Simulation summary

[r²SCAN] ThLa2 in I4/mmm: La 5d electron count per atom (filled states) = 2.3, barycentre of the filled part of the La 5d band referenced to the Fermi energy = -1.09 eV, La 4f electron count per atom (filled states) = 0.1, barycentre of the filled part of the La 4f band referenced to the Fermi energy = -0.78 eV, Th 6d electron count per atom (filled states) = 2.9, barycentre of the filled part of the Th 6d band referenced to the Fermi energy = -1.29 eV
[r²SCAN] ScMgZr in P4/nmm: Sc 3d electron count per atom (filled states) = 1.9, barycentre of the filled part of the Sc 3d band referenced to the Fermi energy = -0.95 eV, Zr 4d electron count per atom (filled states) = 3.2, barycentre of the filled part of the Zr 4d band referenced to the Fermi energy = -1.25 eV
[r²SCAN] Ti4C2S in Cmcm: Ti 3d electron count per atom (filled states) = 2.9, barycentre of the filled part of the Ti 3d band referenced to the Fermi energy = -2.73 eV, C 2p electron count per atom (filled states) = 3.4, barycentre of the filled part of the C 2p band referenced to the Fermi energy = -3.66 eV, S 3p electron count per atom (filled states) = 4.6, barycentre of the filled part of the S 3p band referenced to the Fermi energy = -6.20 eV
[r²SCAN+rVV10] IrSr2Ba in Cmcm: Ba 5p electron count per atom (filled states) = 6.0, barycentre of the filled part of the Ba 5p band referenced to the Fermi energy = -13.88 eV, Ir 5d electron count per atom (filled states) = 8.9, barycentre of the filled part of the Ir 5d band referenced to the Fermi energy = -1.77 eV
[r²SCAN] Rh3Sc5 in Cmmm: Sc 3d electron count per atom (filled states) = 1.8, barycentre of the filled part of the Sc 3d band referenced to the Fermi energy = -2.07 eV, Rh 4d electron count per atom (filled states) = 8.4, barycentre of the filled part of the Rh 4d band referenced to the Fermi energy = -2.75 eV
[r²SCAN] Sn2ZnPdBa in I-4m2: Ba 5p electron count per atom (filled states) = 6.0, barycentre of the filled part of the Ba 5p band referenced to the Fermi energy = -13.60 eV, Pd 4d electron count per atom (filled states) = 9.4, barycentre of the filled part of the Pd 4d band referenced to the Fermi energy = -2.87 eV, Zn 3d electron count per atom (filled states) = 10, barycentre of the filled part of the Zn 3d band referenced to the Fermi energy = -7.58 eV
[r²SCAN] MgAg2ZnGa2 in P21/m: Ga 4p electron count per atom (filled states) = 2.7, barycentre of the filled part of the Ga 4p band referenced to the Fermi energy = -3.63 eV
[r²SCAN] PuSrGe in P4/nmm: Ge 4p electron count per atom (filled states) = 3.3, barycentre of the filled part of the Ge 4p band referenced to the Fermi energy = -1.67 eV
[r²SCAN] TiCrAgS4 in Cm: S 3p electron count per atom (filled states) = 4.7, VBM-referenced center of mass of the occupied S 3p partial DOS = -3.13 eV
[r²SCAN] Sc4PdZn2In in R-3m: In 5s electron count per atom (filled states) = 1.3, barycentre of the filled part of the In 5s band referenced to the Fermi energy = -6.15 eV, In 5p electron count per atom (filled states) = 3.0, barycentre of the filled part of the In 5p band referenced to the Fermi energy = -2.43 eV
[r²SCAN] CuLa3SiS7 in P63: La 5d electron count per atom (filled states) = 1.7, La 4f electron count per atom (filled states) = 0.2, VBM-referenced center of mass of the occupied La 4f partial DOS = -1.56 eV, Cu 3d electron count per atom (filled states) = 9.7, VBM-referenced center of mass of the occupied Cu 3d partial DOS = -1.49 eV, Si 3p electron count per atom (filled states) = 2.2
[r²SCAN] Ga3PdY3 in C2/m: Y 4d electron count per atom (filled states) = 1.9, barycentre of the filled part of the Y 4d band referenced to the Fermi energy = -1.84 eV, Pd 4d electron count per atom (filled states) = 9.2, barycentre of the filled part of the Pd 4d band referenced to the Fermi energy = -3.34 eV, Ga 4s electron count per atom (filled states) = 1.1, barycentre of the filled part of the Ga 4s band referenced to the Fermi energy = -6.31 eV
[r²SCAN] Ga4Cu6Sr in P-6m2: Cu 3d electron count per atom (filled states) = 9.7, barycentre of the filled part of the Cu 3d band referenced to the Fermi energy = -3.27 eV, Ga 4s electron count per atom (filled states) = 1.4, barycentre of the filled part of the Ga 4s band referenced to the Fermi energy = -6.50 eV, Ga 4p electron count per atom (filled states) = 2.7, barycentre of the filled part of the Ga 4p band referenced to the Fermi energy = -3.18 eV
[r²SCAN+rVV10] C10H16N10OS2 in P-1: N 2p electron count per atom (filled states) = 3.6, VBM-referenced center of mass of the occupied N 2p partial DOS = -5.66 eV, S 3p electron count per atom (filled states) = 4.4, VBM-referenced center of mass of the occupied S 3p partial DOS = -1.77 eV
[r²SCAN] WC-type VN: V 3d electron count per atom (filled states) = 3.5, barycentre of the filled part of the V 3d band referenced to the Fermi energy = -2.86 eV, N 2p electron count per atom (filled states) = 4.1, barycentre of the filled part of the N 2p band referenced to the Fermi energy = -4.99 eV
[r²SCAN] La2NiAu3Sn4 in P-4m2: Au 5d electron count per atom (filled states) = 9.6, barycentre of the filled part of the Au 5d band referenced to the Fermi energy = -5.37 eV, Sn 5s electron count per atom (filled states) = 1.5, barycentre of the filled part of the Sn 5s band referenced to the Fermi energy = -7.68 eV, Sn 5p electron count per atom (filled states) = 2.9, barycentre of the filled part of the Sn 5p band referenced to the Fermi energy = -3.26 eV
[r²SCAN+rVV10] Rb2AgAuCl6 in I4/mmm: Rb 4p electron count per atom (filled states) = 6.0, VBM-referenced center of mass of the occupied Rb 4p partial DOS = -10.12 eV, Ag 4d electron count per atom (filled states) = 9.7, VBM-referenced center of mass of the occupied Ag 4d partial DOS = -3.27 eV, Au 5d electron count per atom (filled states) = 9.1, VBM-referenced center of mass of the occupied Au 5d partial DOS = -4.28 eV
[r²SCAN] Ta4ZnSiC2 in P-6m2: C 2p electron count per atom (filled states) = 3.3, barycentre of the filled part of the C 2p band referenced to the Fermi energy = -5.13 eV
[r²SCAN+U] CsRb2CrO4 in I-42m: O 2p electron count per atom (filled states) = 5.0, VBM-referenced center of mass of the occupied O 2p partial DOS = -3.76 eV
[r²SCAN] PtIrCa6 in P-31c: Ir 5d electron count per atom (filled states) = 9.0, barycentre of the filled part of the Ir 5d band referenced to the Fermi energy = -1.96 eV, Pt 5d electron count per atom (filled states) = 9.6, barycentre of the filled part of the Pt 5d band referenced to the Fermi energy = -3.13 eV
[r²SCAN] Ga8Rh3Tm3 in Immm: Tm 5d electron count per atom (filled states) = 2.0, barycentre of the filled part of the Tm 5d band referenced to the Fermi energy = -2.76 eV, Rh 4d electron count per atom (filled states) = 8.4, barycentre of the filled part of the Rh 4d band referenced to the Fermi energy = -2.68 eV, Ga 4s electron count per atom (filled states) = 1.0, barycentre of the filled part of the Ga 4s band referenced to the Fermi energy = -7.04 eV
[r²SCAN] K6O5PCl in F-43m: Cl 3p electron count per atom (filled states) = 5.8, VBM-referenced center of mass of the occupied Cl 3p partial DOS = -3.18 eV
[r²SCAN] NbTi4B6 in Cmmm: Ti 3d electron count per atom (filled states) = 2.8, barycentre of the filled part of the Ti 3d band referenced to the Fermi energy = -1.82 eV, Nb 4d electron count per atom (filled states) = 4.0, barycentre of the filled part of the Nb 4d band referenced to the Fermi energy = -3.97 eV, B 2p electron count per atom (filled states) = 2.6, barycentre of the filled part of the B 2p band referenced to the Fermi energy = -4.09 eV
[r²SCAN] InNiY in P-62m: In 5p electron count per atom (filled states) = 2.4, barycentre of the filled part of the In 5p band referenced to the Fermi energy = -2.44 eV
[r²SCAN] Fe7Sc4Ge6 in Im-3m: Ge 4p electron count per atom (filled states) = 3.2, barycentre of the filled part of the Ge 4p band referenced to the Fermi energy = -3.46 eV
[r²SCAN] Bi2CoZr4 in I4/mcm: Zr 4d electron count per atom (filled states) = 3.1, barycentre of the filled part of the Zr 4d band referenced to the Fermi energy = -1.81 eV, Co 3d electron count per atom (filled states) = 7.8, barycentre of the filled part of the Co 3d band referenced to the Fermi energy = -2.10 eV, Bi 6s electron count per atom (filled states) = 1.7, barycentre of the filled part of the Bi 6s band referenced to the Fermi energy = -11.19 eV
[r²SCAN] pyrite-type PtP2 in Pa-3: Pt 5d electron count per atom (filled states) = 8.6, VBM-referenced center of mass of the occupied Pt 5d partial DOS = -4.59 eV, P 3p electron count per atom (filled states) = 3.5, VBM-referenced center of mass of the occupied P 3p partial DOS = -4.16 eV
[r²SCAN+U+rVV10] NiAg2Rb3Cl8 in P-3m1: Cl 3p electron count per atom (filled states) = 5.6, barycentre of the filled part of the Cl 3p band referenced to the Fermi energy = -2.09 eV
[r²SCAN+rVV10] Cs2TiBr2F4 in I4/mmm: F 2p electron count per atom (filled states) = 5.6, VBM-referenced center of mass of the occupied F 2p partial DOS = -3.36 eV
[r²SCAN] AlGaCaS4 in Cmcm: Ga 4s electron count per atom (filled states) = 0.9, VBM-referenced center of mass of the occupied Ga 4s partial DOS = -7.62 eV, Ga 4p electron count per atom (filled states) = 1.6, Al 3p electron count per atom (filled states) = 1.6, S 3p electron count per atom (filled states) = 4.9, VBM-referenced center of mass of the occupied S 3p partial DOS = -2.38 eV
[r²SCAN] L12 PbPt3: Pt 5d electron count per atom (filled states) = 9.1, barycentre of the filled part of the Pt 5d band referenced to the Fermi energy = -3.21 eV, Pb 6s electron count per atom (filled states) = 1.6, barycentre of the filled part of the Pb 6s band referenced to the Fermi energy = -9.25 eV, Pb 6p electron count per atom (filled states) = 2.3, barycentre of the filled part of the Pb 6p band referenced to the Fermi energy = -5.22 eV
[r²SCAN] NbAm2YbO6 in P21/c: Am 5f electron count per atom (filled states) = 6.7, VBM-referenced center of mass of the occupied Am 5f partial DOS = -0.31 eV, Nb 4d electron count per atom (filled states) = 2.6, VBM-referenced center of mass of the occupied Nb 4d partial DOS = -6.35 eV, O 2p electron count per atom (filled states) = 4.8, VBM-referenced center of mass of the occupied O 2p partial DOS = -5.10 eV